We ran PBE+D3(BJ) on a 2D sheet of Janus PtSSe (P3m1) (4 layers) (remark: doubtful) and found that its work function is 5.61 eV.

We ran r²SCAN on the (110) surface plane of C49 titanium disilicide (Cmcm) (10.3 Å film) and found that its D(E) averaged from about 0.2 eV below to about 0.2 eV above EF is 0.396 states/eV per atom.

When a neutral Bi vacancy (next to 4 Se and 2 Te) in a sheet of BiSbSeTe2 (20-atom cell) is calculated with LDA (remark: doubtful), the total spin moment ms of the cell is 0.000 μ_B and the largest local magnetic moment (spin contribution) is 0.000 μ_B.

When a neutral In vacancy (site 1 of 4) in In4GaAlAs6 (P1) (36-atom cell, from the pure elements) is calculated with PBE+D3 (remark: doubtful: it includes the strain energy of another functional's geometry), the E_form is 2.46 eV.

We ran PBE on the (001) surface of ZrB12 (Fm-3m) (7.4 Å film) and found that its D(E) averaged from about 0.2 eV below to about 0.2 eV above EF is 0.227 states/eV per atom.

We ran MACE-MPA-0+D3(BJ) (machine-learned potential) on Mg3CdO4 (Amm2) and found that its E_f is -2.36 eV/atom.

When neutral antisite Cd on the Hg sublattice in CdHgCs4Te2 (R-3m) (under -2% of biaxial strain in the (0001) plane ({111} on the underlying cubic axes), 32-atom cell) is calculated with rev-vdW-DF2, the calculated widest band gap in the vicinity of the Fermi level is 1.536 eV and the calculated energy gap between occupied and unoccupied states is 1.536 eV.

We ran PBE on the (100) surface plane of rhodium ditelluride (Pnnm) (5.4 Å film) and found that its work function is 4.65 eV.

When NbTaNa2O6 (P4/m) is calculated with optB86b-vdW (remark: doubtful: it includes the strain energy of another functional's geometry), the alloy formation enthalpy from the P4/mbm parent compounds NaNbO3 and NaTaO3 is 0.300 meV per atom.

When the (100) surface plane of Al3CuLa (I4mm) (6.5 Å film) is calculated with PBE, the surface formation energy is 1.27 J/m2.

We ran r²SCAN on the (100) surface of TaSiAs (P4/nmm) (7.0 Å film) and found that its D(E) averaged from about 0.2 eV below to about 0.2 eV above EF is 0.584 states/eV per atom.

When a Si-for-Ga substitution in AlGaP2 (P-4m2) (1 in 8) is calculated with PET-OMAD-S (machine-learned potential), the substitution energy is 0.35 eV.